Crystal & Space group & Case & Functional & Result \\
\hline
CdI2-type SiS2 & P-3m1 & sheet, 2 layers & rVV10 & m$_{e}$* 0.29 m₀ \\
Co$_{4}$PdPt$_{4}$Ni$_{4}$ & I4/m, No. 87 & - & EAM (force field) & incompressibility 203 GPa \\
Y2PtTe & R-3m & (11-20) surface, 4.1 Å film & HSE06 & computed band gap E$_{g}$ 0.22 eV \\
BaIrPtO$_{6}$ & P312, No. 149 & (11-20) surface plane, 10.6-Å-thick slab & GGA-PBEsol & highest spin magnetic moment among all atomic sites 0.527 Bohr magnetons \\